DFT results

Crystal, Space group, System, Method, Remark, Maximum zone-center phonon frequency (no LO-TO splitting) [cm-1]
Na2GeN2, I4/mmm, "+1.5% biaxial strain in the (100) plane, other dimensions held", HSEsol, without LO-TO splitting, 995
LaAgMo2O8, I-4, +3% biaxial strain in the (001) plane, r2SCAN, without LO-TO splitting, 895
Na2PbSnCl6, R3, -2% uniaxial strain along [0001], r2SCAN, without LO-TO splitting, 231
In6P4SbAs, Cm, -3% biaxial strain in the (010) plane, PBEsol, without LO-TO splitting, 335
Ti2NbIr, Ama2, -, PET-OMAD-S (machine-learned potential), without LO-TO splitting, 306
SrGeS2, R-3m, -, PET-OMat-S (machine-learned potential), without LO-TO splitting, 238
SnGeBi2Te5, R3m, +1.6% uniaxial strain along [1-100], rVV10, without LO-TO splitting, 159
Ba2Al2Se5, P-3m1, -, HSE06+D3, without LO-TO splitting, 453